Computed values

At the r2SCAN+rVV10 level, a surface Si atom (bonded to 3 O, and to N of the adsorbate; 1.5 Å below the adsorbate-free surface's top heavy atom) beside reacted atomic N (turned into CH3N (with CH3 from the slab, on Si)) on amorphous SiO2 surface at a coverage of 4.1 Si-CH3 groups per nm² (areal coverage of 0.69 per square nanometer) (remark: one small patch, and a learned potential made the glass; other products may be lower) shows a shortest bond length Si-O of 1.62 Å, a longest bond length Si-O of 1.66 Å and a bond length Si-N (to the adsorbate) of 1.71 Å.

According to r2SCAN+rVV10, a Si atom (in a molecule with no bond to the surface; bonded to 3 O and C) of intact adsorbed Si(nPr)(OMe)3 on (0001) surface of β-Si3N4 with NH2 and NH coverages of 6.0 and 6.0 nm⁻² (areal coverage of 0.67 per square nanometer) has a shortest bond length Si-O of 1.63 Å, a longest bond length Si-O of 1.64 Å, a bond length Si-C of 1.85 Å and a height above the adsorbate-free surface's top heavy atom of 3.3 Å.

According to r2SCAN+rVV10, a Si atom (bonded to 3 O of the surface) of reacted SiCl2 (split into Si (on O) and 2 × Cl (on Al)) on bare alpha-Al2O3 (0001) (areal coverage of 0.73 per square nanometer) (remark: other products may be lower) has a shortest bond length Si-O (to the surface) of 1.81 Å, a longest bond length Si-O (to the surface) of 1.89 Å and a height above the adsorbate-free surface's top heavy atom of 1.1 Å.